Computed values

- gaseous TiF4(thf), name: tetrafluoro(tetrahydrofuran)titanium: ωB97M-V//ωB97X-D3(BJ) weight of O-centered 2p orbitals in the vertical-ionization hole orbital 62 %, weight of H-centered 1s orbitals in the vertical-ionization hole orbital 19 %, weight of C-centered 2p orbitals in the vertical-ionization hole orbital 14 %, root-mean-square radius of the orbital emptied on vertical ionisation 1.5 angstrom
- gaseous SbOBr3, name: tribromooxoantimony: ωB97M-V//ωB97X-D3(BJ) weight of O-centered 2p orbitals in the vertical-ionization hole orbital 86 %, weight of Br-centered 4p orbitals in the vertical-ionization hole orbital 10 %, root-mean-square radius of the orbital emptied on vertical ionisation 1.4 angstrom
- gaseous InO2, name: indium dioxide: ωB97M-V//ωB97X-D3(BJ) weight of O-centered 2p orbitals in the vertical-ionization hole orbital 90 %, weight of In-centered 5p orbitals in the vertical-ionization hole orbital 7 %, root-mean-square radius of the orbital emptied on vertical ionisation 1.4 angstrom
- gaseous AcOH, name: acetic acid: ωB97M-V//ωB97X-D3(BJ) weight of O-centered 2p orbitals in the vertical-ionization hole orbital 86 %, weight of C-centered 2p orbitals in the vertical-ionization hole orbital 9 %, root-mean-square radius of the orbital emptied on vertical ionisation 1.3 angstrom
- gaseous ReO3(OH), name: hydroxotrioxorhenium: ωB97M-V//ωB97X-D3(BJ) weight of O-centered 2p orbitals in the vertical-ionization hole orbital 99 %, root-mean-square radius of the orbital emptied on vertical ionisation 1.6 angstrom
- gaseous AcOnBu, name: butyl acetate: ωB97M-V//ωB97X-D3(BJ) weight of O-centered 2p orbitals in the vertical-ionization hole orbital 85 %, weight of C-centered 2p orbitals in the vertical-ionization hole orbital 10 %, root-mean-square radius of the orbital emptied on vertical ionisation 1.4 angstrom
- gaseous Hf(OMe)4(CO), name: carbonyltetramethoxohafnium: ωB97M-V//ωB97X-D3(BJ) weight of O-centered 2p orbitals in the vertical-ionization hole orbital 79 %, weight of H-centered 1s orbitals in the vertical-ionization hole orbital 14 %, weight of C-centered 2p orbitals in the vertical-ionization hole orbital 6 %, root-mean-square radius of the orbital emptied on vertical ionisation 2.3 angstrom
- gaseous SiMe(OEt)3, name: triethoxy(methyl)silane: ωB97M-V//ωB97X-D3(BJ) weight of O-centered 2p orbitals in the vertical-ionization hole orbital 69 %, weight of C-centered 2p orbitals in the vertical-ionization hole orbital 20 %, weight of H-centered 1s orbitals in the vertical-ionization hole orbital 8 %, root-mean-square radius of the orbital emptied on vertical ionisation 2.2 angstrom
- gaseous FeOF, name: fluorooxoiron: ωB97M-V//ωB97X-D3(BJ) (remark: a ground state's spin is unsure; spin-contaminated) weight of O-centered 2p orbitals in the vertical-ionization hole orbital 94 %, weight of Fe-centered 3d orbitals in the vertical-ionization hole orbital 4 %, root-mean-square radius of the orbital emptied on vertical ionisation 1.0 angstrom
- gaseous Ge(OH)3, name: trihydroxogermanium: ωB97M-V//ωB97X-D3(BJ) weight of O-centered 2p orbitals in the vertical-ionization hole orbital 40 %, weight of Ge-centered 4s orbitals in the vertical-ionization hole orbital 29 %, weight of Ge-centered 4p orbitals in the vertical-ionization hole orbital 23 %, proportion of the orbital losing an electron on vertical ionization that is not described by the free atoms' occupied shells 5 %, root-mean-square radius of the orbital emptied on vertical ionisation 1.7 angstrom
- gaseous GeMe(OMe)3, name: trimethoxy(methyl)germane: ωB97M-V//ωB97X-D3(BJ) weight of O-centered 2p orbitals in the vertical-ionization hole orbital 76 %, weight of H-centered 1s orbitals in the vertical-ionization hole orbital 14 %, weight of C-centered 2p orbitals in the vertical-ionization hole orbital 8 %, root-mean-square radius of the orbital emptied on vertical ionisation 2.0 angstrom
- gaseous Sn(OAc)2, name: bis(acetato)tin: ωB97M-V//ωB97X-D3(BJ) weight of O-centered 2p orbitals in the vertical-ionization hole orbital 34 %, weight of Sn-centered 5s orbitals in the vertical-ionization hole orbital 32 %, weight of Sn-centered 5p orbitals in the vertical-ionization hole orbital 24 %, weight of C-centered 2p orbitals in the vertical-ionization hole orbital 5 %, root-mean-square radius of the orbital emptied on vertical ionisation 2.1 angstrom
- gaseous AsO(OH), name: hydroxooxoarsenic: ωB97M-V//ωB97X-D3(BJ) weight of O-centered 2p orbitals in the vertical-ionization hole orbital 85 %, weight of As-centered 4s orbitals in the vertical-ionization hole orbital 6 %, weight of As-centered 4p orbitals in the vertical-ionization hole orbital 5 %, root-mean-square radius of the orbital emptied on vertical ionisation 1.4 angstrom
- gaseous In(OH)3, name: trihydroxoindium: ωB97M-V//ωB97X-D3(BJ) weight of O-centered 2p orbitals in the vertical-ionization hole orbital 98 %, root-mean-square radius of the orbital emptied on vertical ionisation 1.6 angstrom
- gaseous In(O)Me, name: methyloxoindium: ωB97M-V//ωB97X-D3(BJ) weight of O-centered 2p orbitals in the vertical-ionization hole orbital 87 %, weight of In-centered 5p orbitals in the vertical-ionization hole orbital 10 %, root-mean-square radius of the orbital emptied on vertical ionisation 1.1 angstrom
- gaseous Cu(OH), name: hydroxocopper: ωB97M-V//ωB97X-D3(BJ) weight of O-centered 2p orbitals in the vertical-ionization hole orbital 71 %, weight of Cu-centered 3d orbitals in the vertical-ionization hole orbital 27 %, root-mean-square radius of the orbital emptied on vertical ionisation 1.2 angstrom
- gaseous Ga(OH)3, name: trihydroxogallium: ωB97M-V//ωB97X-D3(BJ) weight of O-centered 2p orbitals in the vertical-ionization hole orbital 99 %, root-mean-square radius of the orbital emptied on vertical ionisation 1.7 angstrom
- gaseous ZnCl(OCH2CF3), name: chloro(2,2,2-trifluoroethoxo)zinc: ωB97M-V//ωB97X-D3(BJ) weight of O-centered 2p orbitals in the vertical-ionization hole orbital 75 %, weight of H-centered 1s orbitals in the vertical-ionization hole orbital 10 %, weight of C-centered 2p orbitals in the vertical-ionization hole orbital 4 %, root-mean-square radius of the orbital emptied on vertical ionisation 1.5 angstrom
- gaseous W(NO), name: nitrosyltungsten: ωB97M-V//ωB97X-D3(BJ) (remark: a ground state's spin is unsure; spin-contaminated) weight of O-centered 2p orbitals in the vertical-ionization hole orbital 51 %, weight of W-centered 5d orbitals in the vertical-ionization hole orbital 26 %, weight of N-centered 2p orbitals in the vertical-ionization hole orbital 21 %, root-mean-square radius of the orbital emptied on vertical ionisation 1.5 angstrom
- gaseous GeOF, name: fluorooxogermanium: ωB97M-V//ωB97X-D3(BJ) (remark: spin-contaminated) weight of O-centered 2p orbitals in the vertical-ionization hole orbital 84 %, weight of Ge-centered 4s orbitals in the vertical-ionization hole orbital 8 %, root-mean-square radius of the orbital emptied on vertical ionisation 1.2 angstrom
- gaseous PtO3, name: platinum trioxide: ωB97M-V//ωB97X-D3(BJ) (remark: spin-contaminated) weight of O-centered 2p orbitals in the vertical-ionization hole orbital 80 %, weight of Pt-centered 5d orbitals in the vertical-ionization hole orbital 19 %, root-mean-square radius of the orbital emptied on vertical ionisation 1.2 angstrom
- gaseous GaMe2(OMe), name: methoxodimethylgallium: ωB97M-V//ωB97X-D3(BJ) weight of O-centered 2p orbitals in the vertical-ionization hole orbital 63 %, weight of C-centered 2p orbitals in the vertical-ionization hole orbital 18 %, weight of H-centered 1s orbitals in the vertical-ionization hole orbital 12 %, root-mean-square radius of the orbital emptied on vertical ionisation 1.7 angstrom
- gaseous SiMe3(O2CH), name: (formato)trimethylsilane: ωB97M-V//ωB97X-D3(BJ) weight of O-centered 2p orbitals in the vertical-ionization hole orbital 82 %, weight of H-centered 1s orbitals in the vertical-ionization hole orbital 10 %, weight of C-centered 2p orbitals in the vertical-ionization hole orbital 6 %, root-mean-square radius of the orbital emptied on vertical ionisation 1.6 angstrom
- gaseous Al(O2CH)3, name: tris(formato)aluminium: ωB97M-V//ωB97X-D3(BJ) weight of O-centered 2p orbitals in the vertical-ionization hole orbital 99 %, root-mean-square radius of the orbital emptied on vertical ionisation 2.0 angstrom
- gaseous SeO3, name: selenium trioxide: ωB97M-V//ωB97X-D3(BJ) weight of O-centered 2p orbitals in the vertical-ionization hole orbital 99 %, root-mean-square radius of the orbital emptied on vertical ionisation 1.5 angstrom
- gaseous Mg(O2CH)2, name: bis(formato)magnesium: ωB97M-V//ωB97X-D3(BJ) weight of O-centered 2p orbitals in the vertical-ionization hole orbital 99 %, root-mean-square radius of the orbital emptied on vertical ionisation 2.2 angstrom
- gaseous SnF3(OH), name: trifluoro(hydroxo)tin: ωB97M-V//ωB97X-D3(BJ) weight of O-centered 2p orbitals in the vertical-ionization hole orbital 93 %, weight of F-centered 2p orbitals in the vertical-ionization hole orbital 5 %, root-mean-square radius of the orbital emptied on vertical ionisation 1.1 angstrom
- gaseous ZrOCl2, name: dichlorooxozirconium: ωB97M-V//ωB97X-D3(BJ) weight of O-centered 2p orbitals in the vertical-ionization hole orbital 65 %, weight of Cl-centered 3p orbitals in the vertical-ionization hole orbital 28 %, weight of Zr-centered 4d orbitals in the vertical-ionization hole orbital 5 %, root-mean-square radius of the orbital emptied on vertical ionisation 1.9 angstrom
- gaseous Zn(OAc)2, name: bis(acetato)zinc: ωB97M-V//ωB97X-D3(BJ) weight of O-centered 2p orbitals in the vertical-ionization hole orbital 91 %, weight of Zn-centered 3d orbitals in the vertical-ionization hole orbital 5 %, root-mean-square radius of the orbital emptied on vertical ionisation 1.5 angstrom
- gaseous ZnCl(dmae), name: chloro(2-dimethylaminoethoxo)zinc: ωB97M-V//ωB97X-D3(BJ) weight of O-centered 2p orbitals in the vertical-ionization hole orbital 74 %, weight of H-centered 1s orbitals in the vertical-ionization hole orbital 13 %, weight of C-centered 2p orbitals in the vertical-ionization hole orbital 4 %, root-mean-square radius of the orbital emptied on vertical ionisation 1.5 angstrom
- gaseous AsO2F, name: fluorodioxoarsenic: ωB97M-V//ωB97X-D3(BJ) weight of O-centered 2p orbitals in the vertical-ionization hole orbital 94 %, root-mean-square radius of the orbital emptied on vertical ionisation 1.3 angstrom
- gaseous Zn(OMe)2, name: dimethoxozinc: ωB97M-V//ωB97X-D3(BJ) weight of O-centered 2p orbitals in the vertical-ionization hole orbital 78 %, weight of H-centered 1s orbitals in the vertical-ionization hole orbital 13 %, weight of C-centered 2p orbitals in the vertical-ionization hole orbital 4 %, root-mean-square radius of the orbital emptied on vertical ionisation 1.5 angstrom